DFT results

When the nitrogen–vacancy pair (V_Ge–N_Ge) in Ge-I (at the measured lattice, charge 0, spin 1/2, about Cs symmetry, nucleus: Ge with 4 Ge at 2.44 to 2.47 Å, 4.17 Å from the atom with the most spin, mean of 2 alike) is calculated with HSE06 hybrid DFT (remark: probably depends on the cell's size; sensitive to the k-mesh; rough, as it's sensitive to the k-mesh; the isotropic part lacks core polarization), the ⁷³Ge principal hyperfine coupling constant of smallest magnitude is -4.77 MHz, the intermediate-magnitude principal value of the ⁷³Ge hyperfine tensor is -5.06 MHz and the largest-magnitude principal value of the ⁷³Ge hyperfine tensor is -12.2 MHz.

When the germanium–germanium complex (Ge_Al–Ge_Al) in alpha-Al₂O₃ (charge -1, spin 1/2, about C1 symmetry, nucleus: Ge with 6 O at 2.05 to 2.31 Å, part of the defect, 3.43 Å from the atom with the most spin) is calculated with HSE06 hybrid DFT (remark: this charge is never the stable one; the isotropic part lacks core polarization), the ⁷³Ge principal hyperfine coupling constant of smallest magnitude is -5.14 MHz, the intermediate-magnitude principal value of the ⁷³Ge hyperfine tensor is -5.20 MHz and the largest-magnitude principal value of the ⁷³Ge hyperfine tensor is -5.36 MHz.

We ran HSE06 hybrid DFT on an iron dopant on a germanium site (Fe_Ge) in rutile GeO₂ (space group P4₂/mnm) (charge +1, spin 3/2, about D2h symmetry, nucleus: Ge with 6 O at 1.87 to 1.97 Å, 3.47 Å from the atom with the most spin, mean of 4 alike) (remark: the isotropic part lacks core polarization) and found that its ⁷³Ge principal hyperfine coupling constant of smallest magnitude is -0.65 MHz, its intermediate-magnitude principal value of the ⁷³Ge hyperfine tensor is -0.68 MHz and its largest-magnitude principal value of the ⁷³Ge hyperfine tensor is -0.91 MHz.